crystal; symmetry; method; remark; result
KSrCuI4; P21/m; r2SCAN+rVV10; -; "energy above the convex hull 28 meV/atom; cohesive energy of the solid 3.18 eV atom⁻¹; crystal density 4.48 g/cc; formation energy with SOC -1.336 eV atom⁻¹"
C₁₇H₁₅BrO₄; No. 7; r2SCAN+rVV10; -; "distance between the nearest carbon and hydrogen atoms 1.08 Å; distance between the nearest carbon and oxygen atoms 1.21 Å; nearest-neighbour C–C distance 1.38 Å; distance between the nearest carbon and bromine atoms 1.89 Å"
YZrSn; P4/nmm; DFT (r2SCAN); -; "unscreened Drude ħω_p 2.66 eV; minimum unscreened ħω_p over polarizations 1.49 eV; energy of the lowest plasmon mode 14.45 eV; solar energy absorption of an opaque layer 51 %; visible light transmittance of a 10 nm film 23 %; width of the photon-energy range with hyperbolic dispersion 0.00 eV"
ScRhSn2; Cmcm; DFT (r2SCAN); metallic, and in good metals electrons carry most of the heat; "bulk-to-shear modulus ratio 3.27; longitudinal sound velocity v_L 4.38 km s⁻¹; transverse speed of sound 2.04 km s⁻¹; average elastic wave velocity v_m 2.30 km s⁻¹; θ_Debye 250 K; theoretical minimum κ_L 0.63 W/m·K"